Simulation summary

r²SCAN+D3(BJ) gives AgC$_3$FLa$_2$O$_9$ (No. 187) a lowest optical-branch frequency at the BZ center (negative for an imaginary mode) of 68.13 1/cm, a mean electronic dielectric constant ε$_∞$ of 3.262, an isotropically averaged refractive index n(λ → ∞) of 1.806 and a double refraction (n$_e$ − n$_o$) of -0.190.

DFT (PBEsol) predicts that BaNbO$_6$SrZr (No. 216) has an electronic density of states near the Fermi level (within about 0.2 eV) of 0.204 states/eV per atom.

DFT (r2SCAN) gives AgSSeY (No. 160) a V/N of 23 Å³/atom.

DFT (r2SCAN) predicts that LiSrP (P-6m2) (-2.4% biaxial strain in the (11-20) plane) has a lowest optical-branch frequency at the BZ center (negative for an imaginary mode) of 149.6 1/cm.

DFT (r2SCAN) predicts that YbWF6 (Fm-3m) has a D$_{calc}$ of 5.213 g/cm³, a nearest-neighbor distance averaged over all atoms of 2.015 Å, a unit-cell edge length a of 8.434 Å and a mean Yb-site bond distance (CN = 6) of 2.233 Å.

rev-vdW-DF2 gives ordered AgAlSeTe$_{0.5}$S$_{0.5}$ (No. 1) a formation energy per atom of -0.6 eV/atom.

DFT (PBEsol) predicts that ordered TiPtGe$_{0.75}$Si$_{0.25}$ (No. 25) has a harmonic average of the effective mass of holes over crystal directions of 0.674 m_e, a Hill-averaged shear modulus G$_H$ of 66.61 GPa, a Young's modulus E in the Hill approximation of 176.8 GPa, a Poisson's ratio (Voigt–Reuss–Hill average) of 0.327 and a longitudinal wave velocity of the polycrystalline aggregate of 5.129 km s⁻¹.

DFT (PBEsol) predicts that ordered Cd$_{0.5}$Zn$_{0.5}$Se$_{0.5}$Te$_{0.5}$ (No. 24) (at 6 GPa) has a V/N of 25 Å³/atom.

r²SCAN+rVV10 gives Li$_2$Ni$_3$Si (No. 166) a V/N of 12 Å³/atom.

MS1 gives Ca$_2$S$_3$Sn (No. 164) a V/N of 24 Å³/atom.

DFT (r2SCAN) predicts that BiNbO$_4$ (No. 60) has a lowest optical-branch frequency at the BZ center (negative for an imaginary mode) of -50.83 1/cm, a mean electronic dielectric constant ε$_∞$ of 5.740 and an isotropically averaged refractive index n(λ → ∞) of 2.396.

hybrid DFT (HSE06) predicts that Al$_3$As$_6$Ga$_2$In (No. 25) has a calculated band gap of 1.6 eV.

optPBE-vdW predicts that In4BAs3Sb2 (Cm) has an electronic density of states near the Fermi level (within about 0.2 eV) of 0.081 states/eV per atom.

r²SCAN+D3(BJ) predicts that ZrSiO4 (I41/amd) (+4.5% biaxial strain in the (110) plane) has a static dielectric constant ε$_0$ of 15. When unstrained ZrSiO4 (zircon, I41/amd) is measured, the static permittivity is 12 (ceramic, approximate value).

r²SCAN+D3(BJ) gives C$_3$S$_2$ (No. 64) a V/N of 21 Å³/atom.

DFT (r2SCAN) gives Mg2Ge3O8 (C2/m) a formation energy per atom of -2.2 eV/atom.